Simulation summary

At the DFT-LDA level, Ir3Li [P4/mmm] (remark: doubtful) shows a density of states within about 0.2 eV of the Fermi level of 0.675 states/eV per atom.
According to r2SCAN+SOC, Pd5In [P-6m2] has a density of states within about 0.2 eV of the Fermi level of 1.356 states/eV per atom.